First-principles data

formula & symmetry & functional & result \\
\hline
La2NiPN & P21/m & r2SCAN & ε″ (interband, 0.5 eV) 10; ε″ (interband, 0.75 eV) 10; ε″ (interband, 1 eV) 15; ε″ (interband, 1.25 eV) 15; ε″ (interband, 1.5 eV) 15; ε″ (interband, 2 eV) 11 \\
Rh6Sn5B2 & P-62m, No. 189 & r2SCAN & ε″ (interband, 0.5 eV) 52; ε″ (interband, 0.75 eV) 48; ε″ (interband, 1 eV) 34; ε″ (interband, 1.25 eV) 18; ε″ (interband, 1.5 eV) 20; ε″ (interband, 2 eV) 18 \\
Ti5Rh6Zn & Immm, No. 71 & r2SCAN & ε″ (interband, 0.5 eV) 59; ε″ (interband, 0.75 eV) 35; ε″ (interband, 1 eV) 32; ε″ (interband, 1.25 eV) 33; ε″ (interband, 1.5 eV) 25; ε″ (interband, 2 eV) 18 \\
alpha-CeAl3 & P63/mmc & r2SCAN & ε″ (interband, 0.5 eV) 53; ε″ (interband, 0.75 eV) 43; ε″ (interband, 1 eV) 46; ε″ (interband, 1.25 eV) 39; ε″ (interband, 1.5 eV) 33; ε″ (interband, 2 eV) 23 \\
TiNiPtGa & F-43m, No. 216 & r2SCAN & ε″ (interband, 3 eV) 20; ε″ (interband, 5 eV) 9.9 \\
Ta5P4 & I4/m & r2SCAN & ε″ (interband, 0.5 eV) 52; ε″ (interband, 0.75 eV) 48; ε″ (interband, 1 eV) 31; ε″ (interband, 1.25 eV) 27; ε″ (interband, 1.5 eV) 28; ε″ (interband, 2 eV) 18 \\
LiEu2Ge3 & Pnnm, No. 58 & r2SCAN & ε″ (interband, 0.5 eV) 26; ε″ (interband, 0.75 eV) 16; ε″ (interband, 1 eV) 14; ε″ (interband, 1.25 eV) 13; ε″ (interband, 1.5 eV) 12; ε″ (interband, 2 eV) 12 \\
Ca4PtAu & P4/mmm, No. 123 & r2SCAN & ε″ (interband, 3 eV) 2.6; ε″ (interband, 5 eV) 4.3 \\
Y2Hf2Sn2N & I4/mmm, No. 139 & r2SCAN & ε″ (interband, 3 eV) 9.8; ε″ (interband, 5 eV) 8.1 \\
Sn6TeSe2S3 & C2/m, No. 12 & r²SCAN+rVV10 & ε″ (interband, 0.5 eV) 5.0; ε″ (interband, 0.75 eV) 8.7; ε″ (interband, 1 eV) 11; ε″ (interband, 1.25 eV) 14; ε″ (interband, 1.5 eV) 20; ε″ (interband, 2 eV) 27 \\
Au3ZnAl & Cmcm & r2SCAN & ε″ (interband, 3 eV) 8.1; ε″ (interband, 5 eV) 3.9 \\
LaNi4Zn & Cmmm, No. 65 & r2SCAN & ε″ (interband, 0.5 eV) 54; ε″ (interband, 0.75 eV) 54; ε″ (interband, 1 eV) 44; ε″ (interband, 1.25 eV) 37; ε″ (interband, 1.5 eV) 32; ε″ (interband, 2 eV) 22 \\
Ag3Te2 & P-421m, No. 113 & r²SCAN+rVV10 & ε″ (interband, 3 eV) 5.7; ε″ (interband, 5 eV) 9.2 \\
Ni3GaTe2 & P63/mmc, No. 194 & r²SCAN+rVV10 & ε″ (interband, 3 eV) 8.2; ε″ (interband, 5 eV) 7.3 \\
LaRh2B2N & I4/mmm, No. 139 & r2SCAN & ε″ (interband, 3 eV) 19; ε″ (interband, 5 eV) 5.8 \\
Sc4RuCu2Al & R-3m, No. 166 & r2SCAN & ε″ (interband, 0.5 eV) 96; ε″ (interband, 0.75 eV) 53; ε″ (interband, 1 eV) 24; ε″ (interband, 1.25 eV) 14; ε″ (interband, 1.5 eV) 11; ε″ (interband, 2 eV) 16 \\
PdPtCuAu & P4mm, No. 99 & r2SCAN & ε″ (interband, 3 eV) 11; ε″ (interband, 5 eV) 5.1 \\
Mg6Rh5Pd & Cmmm, No. 65 & r2SCAN & ε″ (interband, 3 eV) 8.4; ε″ (interband, 5 eV) 5.5 \\
Rh4B3 & R-3m, No. 166 & r2SCAN & ε″ (interband, 3 eV) 14; ε″ (interband, 5 eV) 9.8 \\
Y2Pd4AlSn3 & P-4m2 & r2SCAN & ε″ (interband, 0.5 eV) 63; ε″ (interband, 0.75 eV) 38; ε″ (interband, 1 eV) 25; ε″ (interband, 1.25 eV) 17; ε″ (interband, 1.5 eV) 12; ε″ (interband, 2 eV) 9.5 \\
LaYIr & C2/m, No. 12 & r2SCAN & ε″ (interband, 0.5 eV) 56; ε″ (interband, 0.75 eV) 25; ε″ (interband, 1 eV) 20; ε″ (interband, 1.25 eV) 17; ε″ (interband, 1.5 eV) 17; ε″ (interband, 2 eV) 12 \\
RhIr2Pt2 & C2/m, No. 12 & r2SCAN & ε″ (interband, 0.5 eV) 294; ε″ (interband, 0.75 eV) 118; ε″ (interband, 1 eV) 68; ε″ (interband, 1.25 eV) 51; ε″ (interband, 1.5 eV) 41; ε″ (interband, 2 eV) 31 \\
Ru2GaGe & P4/mmm, No. 123 & r2SCAN & ε″ (interband, 3 eV) 13; ε″ (interband, 5 eV) 7.1 \\
LaRu2C2 & Fddd, No. 70 & r2SCAN & ε″ (interband, 0.5 eV) 38; ε″ (interband, 0.75 eV) 17; ε″ (interband, 1 eV) 12; ε″ (interband, 1.25 eV) 10; ε″ (interband, 1.5 eV) 15; ε″ (interband, 2 eV) 21 \\